DFT results

Crystal & Symmetry & Theory & Interband ε$_{2}$ averaged over 800–2500 nm \\
\hline
ordered Hf$_{0.5}$Zr$_{0.5}$Ir & Cmcm & r²SCAN & 29 \\
V$_{8}$Al$_{4}$C$_{3}$N & P-3m1 & r²SCAN & 25 \\
ScCd$_{3}$ & P6$_{3}$/mmc & r²SCAN & 45 \\
Hf$_{6}$NiSn$_{2}$ & P-62m & r²SCAN & 25 \\
Ni2GaAl & P4/mmm & r²SCAN & 3.9 \\
CrCo$_{2}$Ni & P4/mmm & r²SCAN & 39 \\
BaIr$_{2}$Cu & R3m & r²SCAN & 13 \\
ScTiNi$_{2}$Sn$_{2}$ & R3m & r²SCAN & 8.6 \\